Simulation summary

Task: estimate the vdW-DF-C09 result for CuPt-ordered GaAlAs2 in R3m.
Answer: volume 23 Å³/atom